Calculated properties

Formula; Symmetry; System; Method; Remark; Result
manganese sulfide; No. 166; Ag_Mn, 1 out of 14; DFT-LDA; -; "total spin moment ms of the cell 4 Bohr magnetons; max. atomic spin moment ms 3.845 Bohr magnetons"
H2MnO2; -; neutral O vacancy in a sheet, 35-atom cell; r²SCAN+rVV10; not the ground state; "total spin moment ms of the cell 35 Bohr magnetons; max. atomic spin moment ms 4.567 Bohr magnetons"
Rb2PdC2; P-3m1; B substituting for C, under -0.75% of biaxial strain in the (0001) plane, 1 in 12; r2SCAN meta-GGA; doubtful; total spin moment ms of the cell 1 Bohr magnetons
H2NiO2; No. 164; Fe_Ni, 1 out of 9; rev-vdW-DF2; -; "total spin moment ms of the cell 20 Bohr magnetons; max. atomic spin moment ms 3.678 Bohr magnetons"
InGa2PAs2; No. 156; Si_Ga (next to 1 As and 3 P), 1 out of 8; GGA-PBE; doubtful; "total spin moment ms of the cell 0.328 Bohr magnetons; max. atomic spin moment ms 0.036 Bohr magnetons"
ordered InGa0.5Al0.5O3; No. 1; v_In^0 (6-fold site), supercell size: 30 atoms; GGA-PBEsol; -; "total spin moment ms of the cell 3 Bohr magnetons; max. atomic spin moment ms 0.537 Bohr magnetons"
ordered MoSSe0.5Te0.5; No. 156; Al_Mo (site 4 of 4), 1 out of 12; HSE06 hybrid DFT; doubtful; "total spin moment ms of the cell 0.500 Bohr magnetons; max. atomic spin moment ms 0.166 Bohr magnetons"
O3-potassium chromium disulfide; -; Sr_K, 1 out of 7; revTPSS; -; "total spin moment ms of the cell 22 Bohr magnetons; max. atomic spin moment ms 3.112 Bohr magnetons"
ordered Sc0.5Al0.5N; No. 156; Se_N (site 2 of 6), 1 out of 18; DFT-LDA; -; "total spin moment ms of the cell 0.967 Bohr magnetons; max. atomic spin moment ms 0.191 Bohr magnetons"
epsilon-InSe; P-6m2; Bi substituting for Se (site 1 of 2), 6.25% Bi; revPBE+D3(BJ); doubtful; "total spin moment ms of the cell 0.001 Bohr magnetons; max. atomic spin moment ms 0.000 Bohr magnetons"
spinel cadmium aluminate; -; v_Al^0, supercell size: 28 atoms; GGA-PBE; -; "total spin moment ms of the cell 3 Bohr magnetons; max. atomic spin moment ms 0.362 Bohr magnetons"
ordered W0.5Mo0.5SeTe; No. 156; v_Te^0 (next to 3 Mo), supercell size: 24 atoms; rev-vdW-DF2; doubtful; "total spin moment ms of the cell 0.120 Bohr magnetons; max. atomic spin moment ms 0.038 Bohr magnetons"
ordered Mg0.4Zn0.6O; No. 166; Ag_Mg, 1 out of 8; optB88-vdW; -; "total spin moment ms of the cell 1 Bohr magnetons; max. atomic spin moment ms 0.349 Bohr magnetons"
rubidium chloride; No. 166; Ba_Rb, biaxial ε∥ = +1% on (111), 12.5% Ba; PBE+D3(BJ); doubtful: the moment doesn't fit the electron count, so bands are partly filled on this k-mesh; "total spin moment ms of the cell 0.603 Bohr magnetons; max. atomic spin moment ms 0.076 Bohr magnetons"
indium aluminum oxide InAlO3; No. 155; N_O (next to 2 Al and 2 In), 1 out of 24; GGA-PBEsol; -; "total spin moment ms of the cell 0.999 Bohr magnetons; max. atomic spin moment ms 0.461 Bohr magnetons"
ordered Sc0.8Al0.2N; No. 166; Hg_Al, 1 out of 4; GGA-PBE; -; "total spin moment ms of the cell 1 Bohr magnetons; max. atomic spin moment ms 0.137 Bohr magnetons"
gallium aluminum oxide GaAlO3; No. 155; Ge_Ga, 1 out of 8; GGA-PBEsol; -; "total spin moment ms of the cell 0.925 Bohr magnetons; max. atomic spin moment ms 0.309 Bohr magnetons"
tetragonal PbTiO3; P4mm; neutral Li interstitial, 30-atom cell; GGA-PBEsol; doubtful; "total spin moment ms of the cell 0.333 Bohr magnetons; max. atomic spin moment ms 0.057 Bohr magnetons"
ordered In0.25Ga0.75Se; No. 156; Pb_In, 1 out of 4; revPBE+D3(BJ); doubtful: the moment doesn't fit the electron count, so bands are partly filled on this k-mesh; "total spin moment ms of the cell 0.667 Bohr magnetons; max. atomic spin moment ms 0.133 Bohr magnetons"
lithium fluoride; No. 139; v_Li^0, +0.5% biaxial strain in the (001) plane, 32-atom supercell; WC; -; "total spin moment ms of the cell 0.999 Bohr magnetons; max. atomic spin moment ms 0.066 Bohr magnetons"
lithium strontium titanium hydride LiSrTiH6; No. 216; v_Sr^0, supercell size: 36 atoms; GGA-PBEsol; -; "total spin moment ms of the cell 2 Bohr magnetons; max. atomic spin moment ms 0.322 Bohr magnetons"
Ga2Al2SiO8; No. 8; N_O (next to 2 Al and 1 Si), 6.25% N substitution; DFT-LDA; -; "total spin moment ms of the cell 1 Bohr magnetons; max. atomic spin moment ms 0.277 Bohr magnetons"
SnPt3S4Se4; No. 10; Cl_S (site 2 of 2), 12.5% Cl substitution; rVV10; doubtful; "total spin moment ms of the cell 0.128 Bohr magnetons; max. atomic spin moment ms 0.050 Bohr magnetons"
ordered Si0.5Ge2.5N4; No. 9; C_N (site 6 of 8), 1 out of 16; PBE+D3(BJ); -; "total spin moment ms of the cell 1 Bohr magnetons; max. atomic spin moment ms 0.785 Bohr magnetons"